With DFT (PBEsol), we obtain for the (101) surface of vanadium tungsten germanide (VWGe₄) (P4/mmm, #123) (9.1 Å thin film) a DOS within ~0.2 eV of E_F of 0.627 states/eV per atom.
With OFR2, we obtain for intermetallic MnRhPt₆ (I4/mmm, #139) a DOS within ~0.4 eV of E_F of 1.097 states/eV per atom and a maximum site-projected spin moment of 3.960 Bohr magnetons.
With rev-vdW-DF2, we obtain for ZrPd4Al3 (R-3m) a DOS within ~0.2 eV of E_F of 0.575 states/eV per atom.
Calculations on the (001) surface of lanthanum rhodium silicide (LaRhSi₂) (Cmcm, #63) (4.2 Å thin film) with hybrid DFT (HSE06) (remark: doubtful: it includes the strain energy of another functional's geometry) yield a surface energy σ of 1.42 J/m^2.
With DFT (PBEsol), we obtain for intermetallic Hf₂Pd₃Ag (P4mm, #99) a DOS within ~0.4 eV of E_F of 0.406 states/eV per atom.
Calculations on zircon-type ScVO₄(110) surface (I4₁/amd, #141) (7.2 Å thin film) with hybrid DFT (HSE06) yield a surface energy σ of 0.76 J/m^2.
Calculations on ordered In₀.₂₅Ga₀.₇₅ (P4mm, #99) with DFT (PBEsol) yield an a-axis lattice constant of 4.144 Å and a c-axis length of 4.616 Å.
Calculations on intermetallic TiPd₃(100) surface (I4/mmm, #139) (9.7 Å thin film) with HSEsol (remark: doubtful: it includes the strain energy of another functional's geometry) yield a surface energy σ of 2.13 J/m^2.
Calculations on intermetallic LaPdHg(101̄0) surface (P6̄2m, #189) (20.0 Å thin film) with DFT (PBEsol) yield a surface energy σ of 1.19 J/m^2.
With DFT (r2SCAN), we obtain for intermetallic Ca₃Pt₄Ga₂ (C2/m, #12) a formation energy per atom of -0.97 eV atom⁻¹.
With DFT (PBEsol), we obtain for Pb₂OF₂(100) surface (P4₂/nmc, #137) (12.3 Å thin film) a surface energy σ of 0.31 J/m^2.
Calculations on Hg substituting for Ga in Al3GaSb3As (R3m) (1 in 4) with optB88-vdW (remark: doubtful: it includes the strain energy of another functional's geometry) yield a substitution energy E_sub of 1.19 eV.